Computed values

Dy2Mn4NiSi4 (space group C2/m)
functional: PBE
formation energy from the elements: -0.28 eV atom⁻¹

Ti2SSe3 (space group P3m1)
functional: LDA
formation energy from the elements: -1.23 eV atom⁻¹

GeO2 (space group I-4m2)
functional: PBE+D3(BJ)
formation energy from the elements: -1.50 eV atom⁻¹
experiment: GeO2 (phase not stated): formation enthalpy -131.7 kcal/mol (298 K)

GaAl2Sb3 (space group P3m1)
functional: PBE
formation energy from the elements: -0.18 eV atom⁻¹

Zr6CoAlSb (space group P-62c)
functional: MACE-MPA-0 (machine-learned potential)
remark: doubtful: it relaxed to a cell whose proportions differ from the given one's by over 8%
formation energy from the elements: -0.46 eV atom⁻¹

TiSiTaC3 (space group C222)
functional: PBE
formation energy from the elements: 0.00 eV atom⁻¹

ScBi2TiO6 (space group R3)
functional: PBEsol
remark: doubtful: it includes the strain energy of another functional's geometry
formation energy from the elements: -2.28 eV atom⁻¹

ZrPtSSe3 (space group P3m1)
functional: PBE+D3(BJ)
formation energy from the elements: -0.93 eV atom⁻¹

B4N3Sb (space group Cm)
functional: PBE
formation energy from the elements: -0.29 eV atom⁻¹

WSnS4 (space group P3m1)
functional: PET-MAD-S 1.6 (machine-learned potential)
remark: doubtful: it includes the strain energy of another functional's geometry
formation energy from the elements: -0.49 eV atom⁻¹

K2B2VO6 (space group R-3m)
functional: PBE+U
formation energy from the elements: -2.59 eV atom⁻¹

CaHfNi10 (space group P6/mmm)
functional: vdW-DF2
remark: doubtful: it includes the strain energy of another functional's geometry
formation energy from the elements: -0.16 eV atom⁻¹

KZn2Al2 (space group I4/mmm)
functional: LDA
formation energy from the elements: 0.10 eV atom⁻¹

t-ZrO2
functional: optB88-vdW
formation energy from the elements: -3.80 eV atom⁻¹
experiment: ZrO2 (monoclinic, P21/c): formation enthalpy -263.1 kcal/mol, or -3.803 eV/atom (298 K)

RuCo2NiSi8 (space group Pmmm)
functional: r2SCAN+rVV10
formation energy from the elements: -0.39 eV atom⁻¹

TlCuI3 (space group P6_3/mmc)
functional: PBEsol
formation energy from the elements: -0.41 eV atom⁻¹